Calculated properties

a learned potential, harmonic, on a structure that the potential relaxed and DFT didn't run on Cs4ZnGe3Cl12 [R3m, #160] finished: lowest Γ-point optical phonon frequency from a machine-learned potential (negative if imaginary) = 23 cm^-1, maximum phonon frequency at Γ from a machine-learned interatomic potential (no NAC) = 318 cm^-1, lowest cell-doubling zone-boundary phonon frequency (MLIP, imaginary modes shown as negative) = -29 cm^-1, imaginary soft-mode frequency from an ML potential (most negative value, 0 if none) = -29 cm^-1, highest phonon frequency from a machine-learned interatomic potential = 324 cm^-1